Y6NiGe2 [P-62m] was studied in r²SCAN, where its nearest-neighbour bond length d(Y–Ni) equals 2.88 angstrom and its nearest-neighbour bond length d(Y–Ge) equals 3.04 angstrom.

CsSnIF2 [Pm] was studied in r2SCAN+rVV10, where its nearest-neighbour bond length d(Sn–F) equals 2.01 angstrom, its nearest-neighbour bond length d(Cs–F) equals 2.85 angstrom and its nearest-neighbour bond length d(Sn–I) equals 2.98 angstrom.

Within r²SCAN, AlFe<sub>2</sub>Mn [No. 123] is found to have a nearest-neighbour Fe–Fe distance of 2.53 angstrom and a nearest-neighbour bond length d(Mn–Al) of 2.53 angstrom.

C<sub>14</sub>H<sub>20</sub>N<sub>6</sub>O<sub>8</sub>S<sub>2</sub>Zn [No. 2] was studied in r2SCAN+rVV10, where its nearest-neighbour bond length d(Zn–N) equals 2.09 angstrom.

Within r2SCAN+U, FeMg<sub>14</sub>MnO<sub>16</sub> [No. 47] is found to have a nearest-neighbour bond length d(Mg–O) of 2.05 angstrom, a nearest-neighbour bond length d(Fe–O) of 2.06 angstrom and a nearest-neighbour bond length d(Mn–O) of 2.12 angstrom.

Te<sub>8</sub>VZr<sub>3</sub> [No. 12] was studied in r2SCAN+rVV10, where its nearest-neighbour bond length d(V–Te) equals 2.80 angstrom and its nearest-neighbour bond length d(Zr–Te) equals 2.89 angstrom.

Within r²SCAN, Au<sub>2</sub>Ga<sub>2</sub>La [No. 139] is found to have a nearest-neighbour Ga–Ga distance of 2.48 angstrom, a nearest-neighbour bond length d(Au–Ga) of 2.61 angstrom and a nearest-neighbour bond length d(La–Au) of 3.40 angstrom.

Nb4AlGeC2 [P-6m2] was studied in r²SCAN, where its nearest-neighbour bond length d(Nb–C) equals 2.19 angstrom, its nearest-neighbour bond length d(Nb–Ge) equals 2.71 angstrom and its nearest-neighbour bond length d(Nb–Al) equals 2.86 angstrom.

AuSrTbTe<sub>3</sub> [No. 63] was studied in r2SCAN+rVV10, where its nearest-neighbour bond length d(Au–Te) equals 2.75 angstrom, its nearest-neighbour bond length d(Tb–Te) equals 3.10 angstrom and its nearest-neighbour bond length d(Sr–Te) equals 3.37 angstrom.

HMoNaO<sub>5</sub>Zn [No. 62] was studied in r²SCAN, where its nearest-neighbour bond length d(O–H) equals 0.97 angstrom, its nearest-neighbour bond length d(Mo–O) equals 1.75 angstrom, its nearest-neighbour bond length d(Zn–O) equals 1.94 angstrom and its nearest-neighbour bond length d(Na–O) equals 2.28 angstrom.

CCo<sub>6</sub>Mg<sub>2</sub> [No. 225] was studied in r²SCAN, where its nearest-neighbour bond length d(Co–C) equals 1.91 angstrom and its nearest-neighbour bond length d(Mg–Co) equals 2.62 angstrom.

BiNb<sub>2</sub>Ti<sub>6</sub> [No. 11] was studied in r²SCAN, where its nearest-neighbour Ti–Ti distance equals 2.72 angstrom, its nearest-neighbour bond length d(Ti–Nb) equals 2.75 angstrom and its nearest-neighbour bond length d(Ti–Bi) equals 2.91 angstrom.

Within r²SCAN, ScFe2Ga2C [P4/mmm] is found to have a nearest-neighbour bond length d(Fe–C) of 1.93 angstrom, a nearest-neighbour Ga–Ga distance of 2.34 angstrom and a nearest-neighbour bond length d(Sc–C) of 2.70 angstrom.

CuPdS<sub>4</sub>Sn [No. 74] was studied in r²SCAN, where its nearest-neighbour bond length d(Cu–S) equals 2.27 angstrom, its nearest-neighbour bond length d(Pd–S) equals 2.42 angstrom and its nearest-neighbour bond length d(Sn–S) equals 2.53 angstrom.

Within r2SCAN+rVV10, Br<sub>6</sub>CsHOs [No. 2] is found to have a nearest-neighbour bond length d(H–Br) of 1.71 angstrom, a nearest-neighbour bond length d(Os–Br) of 2.47 angstrom and a nearest-neighbour bond length d(Cs–Br) of 3.70 angstrom.

Within r²SCAN, Ag<sub>5</sub>Se<sub>4</sub>Te [No. 2] is found to have a nearest-neighbour bond length d(Ag–Se) of 2.55 angstrom and a nearest-neighbour bond length d(Te–Se) of 2.78 angstrom.

Rb3KAu6S5 [P31m] was studied in r2SCAN+rVV10, where its nearest-neighbour bond length d(Au–S) equals 2.31 angstrom, its nearest-neighbour bond length d(K–S) equals 3.27 angstrom and its nearest-neighbour bond length d(Rb–S) equals 3.32 angstrom.

Within r²SCAN, Al<sub>3</sub>Cu<sub>2</sub>NiSc<sub>2</sub>Zr [No. 38] is found to have a nearest-neighbour bond length d(Ni–Al) of 2.50 angstrom, a nearest-neighbour bond length d(Cu–Al) of 2.55 angstrom, a nearest-neighbour bond length d(Sc–Ni) of 2.70 angstrom and a nearest-neighbour bond length d(Zr–Ni) of 2.71 angstrom.

CuO<sub>6</sub>RuTa [No. 102] was studied in r²SCAN, where its nearest-neighbour bond length d(Ru–O) equals 1.94 angstrom, its nearest-neighbour bond length d(Ta–O) equals 1.97 angstrom and its nearest-neighbour bond length d(Cu–O) equals 2.01 angstrom.

BaSc<sub>2</sub>Te<sub>4</sub> [No. 62] was studied in r2SCAN+rVV10, where its nearest-neighbour bond length d(Sc–Te) equals 2.89 angstrom and its nearest-neighbour bond length d(Ba–Te) equals 3.48 angstrom.

Within r²SCAN, Ca<sub>4</sub>K<sub>2</sub>O<sub>16</sub>Si<sub>4</sub>U [No. 2] is found to have a nearest-neighbour bond length d(Si–O) of 1.61 angstrom, a nearest-neighbour bond length d(U–O) of 1.86 angstrom, a nearest-neighbour bond length d(Ca–O) of 2.30 angstrom and a nearest-neighbour bond length d(K–O) of 2.73 angstrom.

Within r²SCAN, GeLa<sub>2</sub>Pt<sub>5</sub> [No. 8] is found to have a nearest-neighbour bond length d(Pt–Ge) of 2.45 angstrom and a nearest-neighbour bond length d(La–Pt) of 2.94 angstrom.

LaAgGaAl2 [Imm2] was studied in r²SCAN, where its nearest-neighbour bond length d(Ga–Al) equals 2.52 angstrom, its nearest-neighbour bond length d(Ag–Al) equals 2.61 angstrom and its nearest-neighbour bond length d(La–Ga) equals 3.30 angstrom.

Al<sub>2</sub>Cu<sub>2</sub>MgPd<sub>2</sub>Ti [No. 115] was studied in r²SCAN, where its nearest-neighbour bond length d(Pd–Al) equals 2.60 angstrom, its nearest-neighbour bond length d(Ti–Pd) equals 2.60 angstrom, its nearest-neighbour bond length d(Cu–Al) equals 2.64 angstrom, its nearest-neighbour bond length d(Ti–Cu) equals 2.64 angstrom and its nearest-neighbour bond length d(Mg–Cu) equals 2.67 angstrom.